Compound, Symmetry, Case, lab value, Method, Remark, Result
Rh3NiGa2, P-3m1, -, -, LDA (VWN), -, magnetic moment 0.0 μB per atom
orthorhombic CN2Nb2Ti2, #44, -, -, r2SCAN+SOC, -, density of states within about 0.2 eV of the Fermi level 0.453 states/eV per atom
monoclinic ordered In0.25Al0.75Bi, #8, -, -, HSE06, -, calculated band gap 0.0 eV
hexagonal AsBaPd, #187, -, -, r2SCAN-L, -, formation energy -1.0 eV per atom
monoclinic ordered SiS0.5Te1.5, #8, -, -, r²SCAN, doubtful: it includes the strain energy of another functional's geometry, formation energy -0.2 eV per atom
tetragonal BaGe2PdSi, #107, +2% biaxial strain in the (100) plane, -, PBEsol, without LO-TO splitting, highest zone-center phonon 276 cm⁻¹
CaCu4As2, R-3m, +6.75% shear strain between [0001] and [1-100], -, HISS, -, calculated band gap 0.0 eV
cubic AlGaPdRu, #216, -, -, OFR2, -, volume 14 Å³ per atom
IrCuAl6, P4/mmm, -, -, r²SCAN, -, calculated band gap 0.0 eV
tetragonal CuGa2Ta, #123, -, -, HSE06, -, formation energy -0.2 eV per atom
monoclinic Br4InNa2Tl, #10, "+3% uniaxial strain along [100], other dimensions held", -, N12-SX, -, calculated smallest direct gap 3.523 eV
hexagonal N2NbY, #194, +4.5% biaxial strain in the (0001) plane, -, HSE06, -, "calculated smallest direct gap 0.884 eV; energy relative to the unstrained cell 78.78 meV/atom; mean in-plane stress, positive in tension 21.86 GPa"
hexagonal B8Ta3Zn, #191, -, -, PBEsol, -, density 10.51 g/cm³; mean distance to the nearest neighbour 1.987 Å; lattice constant a 3.060 Å; lattice constant c 13.54 Å; mean distance from the Zn site to its 12 nearest neighbours 2.521 Å
A15 Mo3Sn, #223, -, -, HSE06, -, calculated band gap 0.0 eV
orthorhombic Ca2NiPd, #71, -, -, PET-OMat-S (machine-learned potential), -, volume 21 Å³ per atom
monoclinic Nb2TaTiW4, #12, -, -, PBEsol, without LO-TO splitting, highest zone-center phonon 285 cm⁻¹
tetragonal RuZn2Zr3, #123, -, -, HSE06, -, lowest optical phonon at the zone centre (negative if imaginary) 85.09 cm⁻¹
orthorhombic CaGe, #63, -, -, r2SCAN+SOC, doubtful, mean Fermi velocity 3.949 10⁵ m/s
rhombohedral CuIrSrZn, #160, -, -, r2SCAN+D3(BJ)-ATM, -, formation energy -0.2 eV per atom
tetragonal Nb2Ni, #140, -, -, PBEsol, -, elastic constant C33 332.6 GPa; elastic constant C44 67.59 GPa; Poisson's ratio (Hill average) 0.358; longitudinal speed of sound in a polycrystal 5.768 km/s; transverse speed of sound in a polycrystal 2.714 km/s; elastic Debye temperature 366.8 K
Fe8Co2InSn, I4/mmm, -, -, LDA, -, magnetic moment 1.8 μB per atom
tetragonal ordered Sr1.5Ca0.5Mg, #123, -, -, PBEsol, -, "elastic constant C33 23.87 GPa; elastic constant C44 17.51 GPa; Drude plasma energy (mean over directions) 3.062 eV; Drude plasma energy (in the basal plane) 3.299 eV; resistivity times mean free path, ρλ (mean over directions) 21.31 10⁻¹⁶ Ω m²; resistivity times mean free path, ρλ (in the basal plane) 18.84 10⁻¹⁶ Ω m²"
trigonal CaSn2, #164, -, -, vdW-DF2, -, volume 34 Å³ per atom
RhCu2Al4, Cmmm, -, -, LDA, -, formation energy -0.5 eV per atom
hexagonal Al5Mo, #182, -, -, PET-OMAD-S (machine-learned potential), -, shear modulus (Hill average) 93.33 GPa; Young's modulus (Hill average) 224.9 GPa; elastic constant C11 235.6 GPa; elastic constant C12 62.36 GPa; elastic constant C13 68.67 GPa; elastic constant C33 275.5 GPa
monoclinic BaGa2O4, #4, -, -, SevenNet-0+D3(BJ) (machine-learned potential), -, lowest optical phonon at the zone centre (negative if imaginary) 50.06 cm⁻¹
PNO, Cc, +3% biaxial strain in the (001) plane, -, DSH, -, calculated band gap 8.5 eV
β-SeO2, Pmc21, -1.6% biaxial strain in the (001) plane, -, LDA, -, calculated smallest direct gap 3.858 eV
tetragonal ordered MgTe0.5Se0.5, #129, 2 + 2 superlattice, -, SOGGA11-X, -, calculated band gap 3.1 eV
CdI2-type Se2Sn, -, -, band gap 1.03 eV (n-type), GW (G0W0@HSE06), -, calculated band gap 1.5 eV
33R-CSi, -, +1% biaxial strain in the (11-20) plane, "unstrained CSi (3C, F-43m): smallest direct gap 6.0 eV (298 K)", DD-r2SCANH, -, calculated smallest direct gap 4.348 eV
rhombohedral Cl6PdSr, #166, -, -, r²SCAN, -, hole mass (harmonic mean over directions) 2.150 m_e